Computed values

We ran r2SCAN meta-GGA on NiPd7 (Fm-3m, cubic) and found that its DOS near EF (about ±0.4 eV) is 1.258 states/eV per atom, its spin polarization around the Fermi energy is -49.93 % and its largest atomic spin magnetic moment is 1.134 μ_B.
We ran GAM on Pt at the Ni position (next to 2 Co, 8 Fe and 2 Ni) in Ni3CoFe4 (I4/mmm, tetragonal) (substituted fraction x = 1/12) and found that its DOS near EF (about ±0.4 eV) is 0.832 states/eV per atom, its spin polarization around the Fermi energy is -68.06 %, its net μ_spin per cell is 58.98 μ_B and its largest atomic spin magnetic moment is 2.826 μ_B.
When NbMg5O6 (C2/m, monoclinic) is calculated with LDA (VWN), the DOS near EF (about ±0.4 eV) is 0.565 states/eV per atom.
We ran r²SCAN+SOC on PtScGe (Pnma, orthorhombic) and found that its DOS near EF (about ±0.4 eV) is 0.379 states/eV per atom.
When Ge at the Sn position in Sn2AuLa5 (Pbam, orthorhombic) (substituted fraction x = 1/8) is calculated with r²SCAN+SOC, the DOS near EF (about ±0.4 eV) is 0.873 states/eV per atom.
When a neutral Ca self-interstitial in Ag3RhCa4 (R-3m, rhombohedral) (supercell size: 32 atoms) is calculated with OFR2, the DOS near EF (about ±0.4 eV) is 0.519 states/eV per atom.
When a neutral vacancy on the Ni sublattice (next to 2 Fe, 8 Ni and 2 Pt) in Ni5PdPtFe (Pmmm, orthorhombic) (supercell size: 32 atoms) is calculated with r²SCAN+rVV10, the DOS near EF (about ±0.4 eV) is 0.889 states/eV per atom, the spin polarization around the Fermi energy is -64.14 %, the net μ_spin per cell is 29.86 μ_B and the largest atomic spin magnetic moment is 3.262 μ_B.
When Pb at the In position (14-fold site) in In3Sc2Sr (P4/mmm, tetragonal) (substituted fraction x = 1/12) is calculated with r2SCAN meta-GGA, the DOS near EF (about ±0.4 eV) is 0.696 states/eV per atom.